Computed values

At the hybrid DFT (HSE06) level, As$_{\mathrm{P}}$ in trigonal LaH$_6$P$_3$O$_{12}$ [P3, #143] (1-in-9 replacement) (remark: doubtful) shows a substitution energy of 3.99 eV.
According to r²SCAN+SOC, a neutral Te vacancy (site 2 of 2) in Y6Si2SbTe3 [P-1] (36-atom cell, from the pure elements) (remark: doubtful: it includes the strain energy of another functional's geometry) has a formation energy of 4.32 eV.
According to BLYP, monoclinic Ca$_2$Ir$_2$GaAl [C2/c, #15] has a near-Fermi-level density of states (DOS, window half-width ≈ 0.4 eV) of 0.407 states/eV per atom.
According to hybrid DFT (HSE06), W$_{\mathrm{Mo}}$ (next to 1 Mo and 7 Ta) in rhombohedral Ta$_4$Mo$_3$ [R3m, #160] (1-in-12 replacement) has a near-Fermi-level density of states (DOS, window half-width ≈ 0.4 eV) of 0.721 states/eV per atom.
According to hybrid DFT (HSE06), tetragonal Ag$_4$Cu$_3$ (100) [I4mm, #107] (film thickness 5.6 Å) (remark: doubtful: the cells may differ in a second way, such as a distortion that only some of them made, so their differences needn't come from the stated change) has a near-Fermi-level density of states (DOS, window half-width ≈ 0.2 eV) of 0.252 states/eV per atom.
At the r²SCAN+D3(BJ) level, Cl$_{\mathrm{S}}$ (site 2 of 7) in triclinic Pt$_3$SnSeS$_7$ [P1, #1] (1-in-28 replacement) shows a length of lattice vector a of 3.599 Å, a lattice parameter b of 6.214 Å, a c lattice constant of 11.43 Å, an average distance from the dopant site to its 3 nearest neighbors of 2.540 Å and a volume change per atom of 0.496 %.
At the DFT-PBEsol level, YbAuIn2 [Cmcm] shows a G$_H$ of 34.40 GPa, a Hill-averaged Young's modulus of 89.05 GPa, a ν$_{VRH}$ of 0.294, a v$_L$ (polycrystal) of 3.275 km s⁻¹, a shear sound speed (polycrystalline) of 1.767 km s⁻¹ and a Debye temperature from elastic constants of 207.7 K.
According to HSEsol, monoclinic La$_3$Rh$_2$In$_3$ (010) [C2/m, #12] (film thickness 7.2 Å) has a calculated bandgap energy of 0.00 eV.